DFT results

Crystal  Space group  Case  Functional  Remark  Result
Ca2IrGa3  P6_3/mmc  (10-10) surface plane  DFT (r2SCAN)  on (10−10), next to Ca and Ga  r2SCAN dissociative adsorption energy of CH4 (adjacent fragments) -0.30 eV
CrVO3  R-3  -  r2SCAN+U  -  calculated band gap Eg 1.2 eV
Hf5Ta2W2C9  P-3m1  -  DFT (r2SCAN)  -  atomic volume 12 A^3/atom
Ni4Sn3Sb9  Cm  -  DFT (r2SCAN)  -  shear modulus μ 43 GPa; E 109 GPa